formula & symmetry & case & theory & remark & result \\
\hline
ZrCuSiAs-type ZnLaAsO & - & electron carriers & r2SCAN + SOC & The undoped crystal's own electrons and holes change the coefficient by 10 μV/K or more up to 10¹⁸ per cm³ at 900 K, and the second set's often at heavier doping and lower temperature too. Those values hang on the gap, and on giving electrons and holes the same relaxation time. r2SCAN usually makes a gap too narrow. HSE06 gives these bands a gap of 1.21 eV & Seebeck coefficient at 900 K and a carrier concentration of 1e+18 cm⁻³ -424 μV K⁻¹; Seebeck coefficient at 900 K and a carrier concentration of 1e+19 cm⁻³ -307 μV K⁻¹; Seebeck coefficient at 900 K and a carrier concentration of 1e+20 cm⁻³ -135 μV K⁻¹ \\
rock-salt HoN & - & free holes & HSE06 hybrid DFT & - & Seebeck coefficient at 900 K and a carrier concentration of 1e+18 cm⁻³ 431 μV K⁻¹; Seebeck coefficient at 900 K and a carrier concentration of 1e+19 cm⁻³ 462 μV K⁻¹; Seebeck coefficient at 900 K and a carrier concentration of 1e+20 cm⁻³ 273 μV K⁻¹; Seebeck coefficient at 900 K and a carrier concentration of 1e+21 cm⁻³ 126 μV K⁻¹ \\
orthorhombic AlLa3S6 & Cmc21 & free holes & r2SCAN + SOC & - & Seebeck coefficient at 900 K and a carrier concentration of 1e+18 cm⁻³ 704 μV K⁻¹; Seebeck coefficient at 900 K and a carrier concentration of 1e+19 cm⁻³ 505 μV K⁻¹; Seebeck coefficient at 900 K and a carrier concentration of 1e+20 cm⁻³ 308 μV K⁻¹; Seebeck coefficient at 900 K and a carrier concentration of 1e+21 cm⁻³ 124 μV K⁻¹ \\
brookite TiO2 & - & free holes & r2SCAN + SOC & - & Seebeck coefficient at 900 K and a carrier concentration of 1e+18 cm⁻³ 808 μV K⁻¹; Seebeck coefficient at 900 K and a carrier concentration of 1e+19 cm⁻³ 610 μV K⁻¹; Seebeck coefficient at 900 K and a carrier concentration of 1e+20 cm⁻³ 414 μV K⁻¹; Seebeck coefficient at 900 K and a carrier concentration of 1e+21 cm⁻³ 230 μV K⁻¹ \\
triclinic La2B4O9 & P-1 & free holes & HSE06 + SOC & The holes are so heavy that they may hop rather than move in bands, which the calculation assumes & Seebeck coefficient at 900 K and a carrier concentration of 1e+18 cm⁻³ 830 μV K⁻¹; Seebeck coefficient at 900 K and a carrier concentration of 1e+19 cm⁻³ 631 μV K⁻¹; Seebeck coefficient at 900 K and a carrier concentration of 1e+20 cm⁻³ 433 μV K⁻¹; Seebeck coefficient at 900 K and a carrier concentration of 1e+21 cm⁻³ 237 μV K⁻¹ \\
trigonal Zn3La3Ge2SbO14 & P321 & electron carriers & r2SCAN + SOC & - & Seebeck coefficient at 900 K and a carrier concentration of 1e+18 cm⁻³ -539 μV K⁻¹; Seebeck coefficient at 900 K and a carrier concentration of 1e+19 cm⁻³ -343 μV K⁻¹; Seebeck coefficient at 900 K and a carrier concentration of 1e+20 cm⁻³ -160 μV K⁻¹ \\
monoclinic GaBa2LiS4 & P21/m & free holes & HSE06 + SOC & - & Seebeck coefficient at 900 K and a carrier concentration of 1e+18 cm⁻³ 676 μV K⁻¹; Seebeck coefficient at 900 K and a carrier concentration of 1e+19 cm⁻³ 478 μV K⁻¹; Seebeck coefficient at 900 K and a carrier concentration of 1e+20 cm⁻³ 282 μV K⁻¹; Seebeck coefficient at 900 K and a carrier concentration of 1e+21 cm⁻³ 108 μV K⁻¹ \\
costibite CoSbS & - & electron carriers & r2SCAN + SOC & The undoped crystal's own electrons and holes change the coefficient by 10 μV/K or more up to 10²⁰ per cm³ at 300 K, up to 10²⁰ at 600 K and up to 10²¹ at 900 K, and the second set's often at heavier doping and lower temperature too. Those values, of which some even have their sign reversed, hang on the overlap, and on giving electrons and holes the same relaxation time. r2SCAN can close a real gap. HSE06 gives these bands a gap of 0.58 eV & Seebeck coefficient at 900 K and a carrier concentration of 1e+18 cm⁻³ -8 μV K⁻¹; Seebeck coefficient at 900 K and a carrier concentration of 1e+19 cm⁻³ -12 μV K⁻¹; Seebeck coefficient at 900 K and a carrier concentration of 1e+20 cm⁻³ -46 μV K⁻¹; Seebeck coefficient at 900 K and a carrier concentration of 1e+21 cm⁻³ -146 μV K⁻¹ \\